{"formula": "BaCuSe3Y", "sg": "Cmcm, no. 63", "xc": "hybrid DFT (HSE06)", "calculated band gap [eV]": 1.8}
{"formula": "AlCaGa", "sg": "P-6m2, no. 187", "case": "wavelength: 300, thickness: 10", "xc": "DFT-PBEsol", "yellowness b*": 12, "chroma C*": 12, "share of sunlight that a flat surface absorbs [%]": 37, "transmittance of daylight through a film 10 nm thick [%]": 25, "width of the hyperbolic range of photon energy [eV]": 0.37, "contrast of the reflectance between polarisations at 300 nm [points]": 24}
{"formula": "AuNa", "sg": "Pm-3m, no. 221", "xc": "DFT (r2SCAN)", "ratio of the second-greatest to the greatest of the three principal plasma energies": 1}
{"formula": "GeI3K", "sg": "Pnma, no. 62", "xc": "r2SCAN+rVV10", "static dielectric constant": 52}